Calculated properties

Crystal  Symmetry  Method  Bulk modulus B [GPa]
PbHgSSe  P4/mmm  MACE-MPA-0 (machine-learned potential)  43
Ga<sub>3</sub>AlP<sub>3</sub>Sb  P3m1  DFT (PBEsol)  71